Computed values

Hf(HI)NI3 adsorbed on Hf/N-terminated HfN(100) by rev-vdW-DF2 -> shortest bond from adsorbate Hf to surface N 2.22 Å, shortest bond from adsorbate Hf to surface Hf 3.03 Å, shortest bond from adsorbate I to surface Hf 2.95 Å, shortest bond from adsorbate N to surface Hf 1.98 Å, longest Hf-I bond length within the adsorbate 3.16 Å, I-H bond length within the adsorbate 1.65 Å